{"compound": "potassium iron fluoride (K₂FeF₄)", "space_group": "#139", "method": "GW (G0W0 from r²SCAN)", "theoretical least direct gap [eV]": 4.74, "theoretical band gap with spin-orbit coupling [eV]": 4.71, "quasiparticle weight at valence top": 0.76, "quasiparticle weight at conduction bottom": 0.87}
{"compound": "Ba2ScPuO6", "space_group": "Fm-3m", "method": "DFT-HSE06", "theoretical least direct gap [eV]": 2.70}
{"compound": "C₁₇H₈Fe₂O₅", "space_group": "#2", "method": "DFT-HSE06", "theoretical least direct gap [eV]": 2.94, "theoretical band gap with spin-orbit coupling [eV]": 2.93}
{"compound": "Ca₂I₂Po", "space_group": "#164", "method": "DFT-HSE06", "theoretical least direct gap [eV]": 3.63, "theoretical band gap with spin-orbit coupling [eV]": 2.30, "theoretical least direct gap with spin-orbit coupling [eV]": 2.91}
{"compound": "BrNaO₂Te", "space_group": "#11", "method": "DFT-r2SCAN", "theoretical least direct gap [eV]": 3.17, "theoretical band gap with spin-orbit coupling [eV]": 2.63}
{"compound": "2H-barium cobaltate", "space_group": "#194", "method": "DFT-HSE06", "theoretical least direct gap [eV]": 2.74}
{"compound": "MgPdF6", "space_group": "R-3", "method": "GW (G0W0 from r²SCAN)", "theoretical least direct gap [eV]": 5.71, "quasiparticle weight at valence top": 0.75, "quasiparticle weight at conduction bottom": 0.77, "theoretical band gap with spin-orbit coupling [eV]": 5.70, "theoretical least direct gap with spin-orbit coupling [eV]": 5.70}
{"compound": "O₈P₂PuSr", "space_group": "#12", "method": "DFT-HSE06", "theoretical least direct gap [eV]": 3.06}
{"compound": "Ag₂BeGeS₄", "space_group": "#82", "method": "DFT-HSE06", "theoretical least direct gap [eV]": 2.66, "theoretical band gap with spin-orbit coupling [eV]": 2.65}
{"compound": "AcCFN₂", "space_group": "#11", "method": "DFT-HSE06", "theoretical least direct gap [eV]": 4.93, "theoretical band gap with spin-orbit coupling [eV]": 4.66, "theoretical least direct gap with spin-orbit coupling [eV]": 4.93}
{"compound": "rubidium cadmium rhodium chloride (RbCdRhCl₆)", "space_group": "#149", "method": "DFT-HSE06", "theoretical least direct gap [eV]": 3.68, "theoretical band gap with spin-orbit coupling [eV]": 3.62}
{"compound": "CSeY₂", "space_group": "#194", "method": "DFT-HSE06", "theoretical least direct gap [eV]": 1.01, "theoretical band gap with spin-orbit coupling [eV]": 0.43}
{"compound": "cesium lithium cobalt bromide (CsLiCoBr₄)", "space_group": "#11", "method": "r²SCAN+U+rVV10", "theoretical least direct gap [eV]": 2.74}
{"compound": "calcium silver bismuth fluoride (CaAgBiF₆)", "space_group": "#102", "method": "GW (G0W0 from r²SCAN)", "theoretical least direct gap [eV]": 6.77, "quasiparticle weight at valence top": 0.79, "quasiparticle weight at conduction bottom": 0.85, "theoretical band gap with spin-orbit coupling [eV]": 6.11, "theoretical least direct gap with spin-orbit coupling [eV]": 6.14}
{"compound": "lead actinium copper sulfide (PbAcCuS₃)", "space_group": "#11", "method": "DFT-HSE06", "theoretical least direct gap [eV]": 2.32, "theoretical band gap with spin-orbit coupling [eV]": 2.25, "theoretical least direct gap with spin-orbit coupling [eV]": 2.25}
{"compound": "BaCeCrO₆Sr", "space_group": "#1", "method": "DFT-HSE06", "theoretical least direct gap [eV]": 2.37}
{"compound": "KCdGeBr5", "space_group": "C2/c", "method": "DFT-HSE06", "theoretical least direct gap [eV]": 3.12, "theoretical band gap with spin-orbit coupling [eV]": 2.94}
{"compound": "MgZnSe2", "space_group": "Cm", "method": "DFT-HSE06", "theoretical least direct gap [eV]": 3.00, "theoretical band gap with spin-orbit coupling [eV]": 2.86, "theoretical least direct gap with spin-orbit coupling [eV]": 2.86}
{"compound": "AgCo₃H₂O₁₂P₃", "space_group": "#15", "method": "DFT-HSE06", "theoretical least direct gap [eV]": 4.46}
{"compound": "rubidium magnesium molybdenum fluoride (RbMgMoF₆)", "space_group": "#74", "method": "DFT-HSE06", "theoretical least direct gap [eV]": 4.10}
{"compound": "K2Mn2O3", "space_group": "P21/c", "method": "DFT-HSE06", "theoretical least direct gap [eV]": 2.67}
{"compound": "CsH₂RbSe₂", "space_group": "#87", "method": "DFT-HSE06", "theoretical least direct gap [eV]": 3.88, "theoretical band gap with spin-orbit coupling [eV]": 3.85}
{"compound": "ilmenite-type potassium metaantimonate", "method": "GW (G0W0 from r²SCAN)", "theoretical least direct gap [eV]": 5.80, "quasiparticle weight at valence top": 0.77, "quasiparticle weight at conduction bottom": 0.84, "theoretical band gap with spin-orbit coupling [eV]": 5.59, "theoretical least direct gap with spin-orbit coupling [eV]": 5.80}
{"compound": "N₅Rb", "space_group": "#59", "method": "r²SCAN+rVV10", "theoretical least direct gap [eV]": 3.34}